{"formula": "substitutional N on an O site near the amorphous Al2O3/amorphous InGaZnO4 interface", "case": "d = 0.6 Å from interface 2 into a-InGaZnO4, first shell 1 Al / 1 Ga / 1 In", "xc": "HSE06 hybrid DFT", "remark": "one site in one model; the glass itself may hold the carrier; this method missed its lab check; includes rebonding", "vertical charge transition level above the VBM of amorphous InGaZnO4 (charge -1 → 0) [eV]": 0.50, "E_relax after vertical transition (-1 → 0) [eV]": 1.76, "mass-weighted distortion ΔQ (0/-1) [amu^½ Å]": 11.7}